{"formula": "near-interface O vacancy in Al2O3/4H-SiC(0001)", "case": "4H-SiC(0001)/a-Al2O3, Si face, interface 1, 2.9 Å into a-Al2O3, site coordinated by 3 Al", "xc": "HSE06", "remark": "one site in one model; this method missed its lab check", "isotropic Al-27 hyperfine coupling of the atom with the most spin (charge state +1) [MHz]": 572.2}
{"formula": "oxygen vacancy (V_O) in the vicinity of the Al2O3/Ge(001) interface", "case": "Al2O3 on the top face of Ge(001), site bonded to 3 Al in the amorphous Al2O3, 3.5 Å from interface 1", "xc": "HSE06", "remark": "one site in one model; this method missed its lab check", "isotropic Al-27 hyperfine coupling of the atom with the most spin (charge state +1) [MHz]": 374.2}